When an In atom (neighbours O at 2.08, 2.11, 2.12, 2.19 and 2.27 Å; nearest metal Ga at 2.93 Å; 5.14 Å from the defect) at an O vacancy (charge +1; the missing O was bonded to 1 In, 2 Ga and 1 Zn; nearest metals Ga at 2.0 Å, In at 2.4 Å, Ga at 2.5 Å, Ga at 2.8 Å and Zn at 2.9 Å) in InGaZnO<sub>4</sub> in the amorphous state is calculated with LAK on r2SCAN geometries (remark: not checked against measurements; a learned potential made the glass; it may ionize in a larger cell; the isotropic part lacks core polarization; this form is never the stable one in HSE06), the isotropic hyperfine parameter a for In-115 is 114 MHz, the principal hyperfine parameter A<sub>ii</sub> of ¹¹⁵In (smallest in magnitude) is 110 MHz, the principal hyperfine parameter A<sub>ii</sub> of ¹¹⁵In (second largest in magnitude) is 110 MHz and the largest-magnitude principal value of the ¹¹⁵In hyperfine tensor is 123 MHz.
When the reaction aniline → C6H6N(CH3)* + H* (in which the surface's O-C bond parts, with what it took from the surface in brackets) on (101) surface of α-cristobalite SiO<sub>2</sub> at a coverage of 4.9 OCH<sub>3</sub> nm⁻² (1.63 nm² periodic slab, gas held at 10 Pa) is calculated with transition-state theory on r2SCAN+rVV10 (remark: this method missed its lab check on sticking probabilities; with estimated vibrations), the log10 A (s⁻¹), reaction from the adsorbed state, 250 °C is 10.5 and the lg(k/s⁻¹) for the reaction starting from the adsorbed state, 250 °C is -15.8.